compound	case	method	remark	result
low-density amorphous SiO$_2$ with a single Ir interstitial	charge state 0, averaged over cells	r2SCAN	not checked against measurements; the glass is a bond-switching model	migration barrier over 10 Å from the lowest-energy site 2.40 eV
zinc-blende GaAs	copper-boron pair (Cu$_\text{Ga}$–B$_\text{Ga}$), charge -2, Cs symmetry, local vibrational mode: the 3rd highest of 3	HSE06 at r2SCAN's lattice	-	harmonic vibrational frequency (64-site supercell, single k-point) 477 1/cm
the gas-phase protolysis Zr(OH)3Cl + H2O → Zr(OH)4 + HCl	-	ωB97M-V//ωB97X-D3(BJ)	this method missed its lab check on activation energies; the saddle lies below the separated products	enthalpy of the singlet transition state relative to the separated reactants at 298 K 19.8 kJ mol⁻¹
(111) face of bare aluminum	ordered monolayer of the phosphonic acid C10H6F17O3P (R-PO(OH)2 → RPO3* + H2, R = 1H,1H,2H,2H-perfluorodecyl), 2.9 molecules/nm², 1 per cell	r2SCAN+rVV10 on rev-vdW-DF2 geometries	this kind of calculation missed its lab check; such changes were mostly too negative; a thicker slab binds a little more weakly	work-function modification Δϕ due to the coating 0.73 eV
amorphous ZrO2	one triplet O2 molecule, at one cell's lowest site, centred 2.09 Å from the nearest atom of the undisturbed glass, closest contact O to O 2.39 Å, at rest	r2SCAN+rVV10	a learned potential made the glass; bonds of the glass change; the search can miss sites where the gas takes an electron or reacts	overall charge on the molecule by Bader partitioning -0.15 e; spin population on the molecule normalised to that of the free molecule 0.92; intramolecular bond distance 1.229 Å; maximum host-atom displacement 0.51 Å; host strain energy 0.44 eV
w-AlN	nitrogen-yttrium pair (N$_\text{i}$–Y$_\text{Al}$), charge +2, C1 symmetry, local vibrational mode: the only one, mainly a stretch of N-N	RPBE at r2SCAN's lattice	-	wave number within the harmonic approximation 1695 1/cm
the reaction Si2H6* → 2 SiH3* on Si-terminated tetragonal MoSi2(112) precovered with 1.8 C6H6 per nm²	1.65 nm² cell	r2SCAN+rVV10//rev-vdW-DF2	not checked against measurements; an adsorbed state may be short-lived	reaction energy with each species adsorbed separately -0.84 eV
bare Mo(110)	Si atom (in C4H11NSi; bonded to 2 H and N, and to 3 Mo of the surface) of reacted SiH3(NEt2) (split into C4H11NSi (on Mo) and 2 × H (on Mo)), coverage 0.89 per nm²	r2SCAN ΔSCF on r2SCAN+rVV10 geometries	its lab check passed, but had no case like this; other products may be lower	Si 2p3/2 core-level binding energy relative to E$_F$ (calibrated against one experimental peak) 100.09 eV